Task: estimate the r2SCAN+rVV10 result for a surface Ti atom (bonded to 8 Si, and to N of the adsorbate; level with the adsorbate-free surface's top heavy atom) beside intact adsorbed NH3 on bare C54-TiSi2(001) (coverage 0.64 per nm²) (remark: the thin slab distorts; the surface is metastable, as it has a lower form).
Answer: minimum Ti–Si bond length 2.57 angstrom, distance from Ti to its farthest bonded Si neighbor 2.92 angstrom and Ti–N bond length to the adsorbate 2.24 angstrom